DFT results

formula, space group, method, remark, surface energy [J/m2]
triclinic Sr₈P₅F (1-11), #1, r2SCAN+rVV10, may be polar, 0.79